First-principles data

Formula	Space group	System	Method	Remark	Substitution energy E_sub [eV]
hP12-WB2	P63/mmc, no. 194	phosphorus on the boron site (site 1 of 3), substitution level 1/32	PBE	doubtful: it includes the strain energy of another functional's geometry	1.56
MoSeS	P-3m1, no. 164	antimony on the sulfur site (site 1 of 2), substitution level 1/12	PET-OMat-S+D3(BJ) (machine-learned potential)	-	1.93
rock-salt ZrN	-	sulfur on the nitrogen site, substitution level 1/16	PBE	doubtful: it includes the strain energy of another functional's geometry	2.42
InGaSeTe	P3m1, no. 156	antimony on the tellurium site (next to 3 Ga), substitution level 1/8	vdW-DF-C09	doubtful: it includes the strain energy of another functional's geometry	1.06
YAgF4	R-3m	Hf substituting for Y, 1 in 4	PET-OMat-S (machine-learned potential)	-	2.40
B2 ScAg	-	zirconium on the scandium site, substitution level 1/16	MACE-MPA-0 (machine-learned potential)	-	0.68
Bi2InSbS2Te4	-	Zr substituting for Bi (site 2 of 2) in a sheet, 1 in 4	PET-OMat-S (machine-learned potential)	-	-2.28
Ruddlesden–Popper Sr3Ti2O7	I4/mmm, no. 139	lanthanum on the strontium site (12-fold site), substitution level 1/6	LAK	doubtful: it includes the strain energy of another functional's geometry	-0.59
tetragonal BaNi2P4	-	calcium on the barium site, substitution level 1/4	MACE-MPA-0 (machine-learned potential)	-	0.80
chromium silver telluride Cr2AgTe4	I41/amd, no. 141	lithium on the silver site, substitution level 1/4	SevenNet-l3i5 (machine-learned potential)	-	-1.38
fcc Sc	-	tantalum on a lattice site, substitution level 1/27	PET-MAD-S 1.6 (machine-learned potential)	-	0.73
α-PbO2-type GeO2	Pbcn, no. 60	nitrogen on the oxygen site, substitution level 1/16	r2SCAN	-	4.21
In2Al2N3P	Cm, no. 8	sulfur on the nitrogen site (next to 2 Al), substitution level 1/12	PBE	doubtful: it includes the strain energy of another functional's geometry	0.09
lanthanum yttrium niobium oxide LaYNb2O8	C2, no. 5	rhenium on the niobium site (site 2 of 2), substitution level 1/4	PBE	doubtful: it includes the strain energy of another functional's geometry	5.06
magnesium cadmium tin oxide MgCdSn2O6	R3, no. 146	copper on the magnesium site, substitution level 1/4	PBEsol	doubtful: it includes the strain energy of another functional's geometry	5.58
gallium telluride GaTe	P-3m1, no. 164	cadmium on the gallium site, substitution level 1/18	PBE	-	-0.01
intermetallic LiPd2Sn	Fm-3m, no. 225	gold on the lithium site, substitution level 1/8	r²SCAN+SOC	-	1.04
HfTi3Si8	C222	Ge substituting for Si (site 1 of 3), 1 in 16	PBE	doubtful: it includes the strain energy of another functional's geometry	0.37
HgAlInS2Se2	C2, no. 5	silver on the mercury site, substitution level 1/5	PET-OMat-S (machine-learned potential)	-	0.56
Ta3CN2	R32, no. 155	bismuth on the tantalum site, substitution level 1/12	r²SCAN+SOC	doubtful: it includes the strain energy of another functional's geometry	6.45
Mg2GeHfO6	R3, no. 146	aluminum on the hafnium site, substitution level 1/4	optB86b-vdW	doubtful: it includes the strain energy of another functional's geometry	3.95
GaAlAsSb	P3m1, no. 156	selenium on the antimony site, ε_biaxial = -2%, strain plane (0001) in the ordered-cell basis, doping level 1/9	PBE	doubtful: it includes the strain energy of another functional's geometry	-0.79
hafnium tungsten nitride HfWN2	P-6m2, no. 187	molybdenum on the tungsten site, substitution level 1/9	PET-OMat-S (machine-learned potential)	-	-0.19
GeSi5	P-1	C substituting for Ge, 1 in 4	PBE+rVV10L	doubtful: it includes the strain energy of another functional's geometry	1.66
SnSiGe2	I-42d, no. 122	antimony on the germanium site, substitution level 1/16	LDA	doubtful	0.80
Cd2Cl3Br	P3m1, no. 156	sulfur on the bromine site, substitution level 1/4	PBEsol+D3(BJ)	doubtful: it includes the strain energy of another functional's geometry	2.50
niobium molybdenum sulfide NbMoS4	Cm, no. 8	tellurium on the sulfur site (site 3 of 4), substitution level 1/24	r²SCAN+rVV10	doubtful: it includes the strain energy of another functional's geometry	1.16
hafnium titanium tin sulfide HfTiSn2S8	P1, no. 1	antimony on the tin site (site 2 of 2), substitution level 1/4	PBE+D3(BJ)	-	0.34
MoVS3Se	P3m1, no. 156	phosphorus on the selenium site, substitution level 1/4	vdW-DF2	doubtful: it includes the strain energy of another functional's geometry	1.20
cobalt zirconium silicide Co2ZrSi2	I4/mmm, no. 139	molybdenum on the zirconium site, substitution level 1/5	PET-OMat-S (machine-learned potential)	-	2.50
GeSi5N8	Pm, no. 6	oxygen on the nitrogen site (site 5 of 8), substitution level 1/16	MACE-MPA-0 (machine-learned potential)	-	-1.75
tantalum tungsten nitride TaWN2	Pmm2, no. 25	carbon on the nitrogen site (next to 4 Ta and 2 W), substitution level 1/16	PET-OMat-S (machine-learned potential)	-	0.39